[DD-PBE0 on HSE06 geometries] Si2N2O (Cmc21), O on N's site next to interstitial H, charge -1, spin 1/2, about C1 symmetry, nucleus: N with 3 Si at 1.69 to 1.82 Å, 1.82 Å from the atom with the most spin (remark: this charge is never the stable one): a_iso(¹⁴N) = 53.5 MHz, dipolar hyperfine coupling T of ¹⁴N (A∥ = A_iso + 2T) = 4.37 MHz, ¹⁴N quadrupole coupling constant e²qQ/h = -2.14 MHz, spin density integrated over the atom's Voronoi cell = 0.109 electrons
[DFT-HSE06] beta-trisilicon tetranitride, O_{N}-O_{i}, charge 0, spin 1/2, on the N site with 3 Si at a mean 1.73 Å, about Cs symmetry, nucleus: N with 3 Si at 1.77 Å, 2.22 Å from the atom with the most spin: a_iso(¹⁴N) = 20.6 MHz, dipolar hyperfine coupling T of ¹⁴N (A∥ = A_iso + 2T) = 15.8 MHz, ¹⁴N quadrupole coupling constant e²qQ/h = -0.57 MHz, quadrupole asymmetry parameter = 0.54, spin density integrated over the atom's Voronoi cell = 0.282 electrons, local s-channel spin population (PAW-sphere projection) = 0.011 electrons
[PBEsol on HSE06 geometries] Si (elemental silicon), N_{i}-O_{i}, charge 0, spin 1/2, about Cs symmetry, nucleus: N with 3 Si at 1.72 to 1.75 Å, part of the defect, 1.72 Å from the atom with the most spin (remark: this charge is never the stable one): a_iso(¹⁴N) = 4.57 MHz, dipolar hyperfine coupling T of ¹⁴N (A∥ = A_iso + 2T) = 0.58 MHz, ¹⁴N quadrupole coupling constant e²qQ/h = -1.94 MHz, spin density integrated over the atom's Voronoi cell = 0.014 electrons
[DFT-HSE06] GaN (gallium mononitride), Si_{Ga}-V_{Ga}, charge -1, spin 1/2, about C1 symmetry, nucleus: N with 4 Ga at 1.95 to 1.96 Å, 2.97 Å from the atom with the most spin: a_iso(¹⁴N) = 5.12 MHz, dipolar hyperfine coupling T of ¹⁴N (A∥ = A_iso + 2T) = 2.03 MHz, ¹⁴N quadrupole coupling constant e²qQ/h = 0.06 MHz, spin density integrated over the atom's Voronoi cell = 0.035 electrons, local s-channel spin population (PAW-sphere projection) = 0.002 electrons, p-projected spin magnetization within the atom's PAW sphere = 0.026 electrons